Simulation summary

Task: estimate the PBE0 result for SnGe2Si5 (space group Cm) (remark: doubtful: it includes the strain energy of another functional's geometry).
Answer: energy of mixing from Sn3Si5 and Ge3Si5 in the Cm structure 19.43 meV/atom

Task: estimate the PBE0 result for triclinic ordered Sn₀.₂₅Ge₀.₁₂₅Si₀.₆₂₅ (space group No. 1) (remark: doubtful: it includes the strain energy of another functional's geometry).
Answer: energy of mixing from Sn3Si5 and Ge3Si5 in the Cm structure 25.16 meV/atom